Simulation summary

| crystal | space group | method | result |
|---|---|---|---|
| orthorhombic Ag2GeO4Ra | I222, No. 23 | TASK | theoretical offset of the lowest direct gap above the band gap from the TASK meta-GGA 1.01 eV |
| orthorhombic O4PRh | Imma, No. 74 | HSE06 | theoretical Eg^dir 3.17 eV; theoretical Eg (with SOC) 3.14 eV |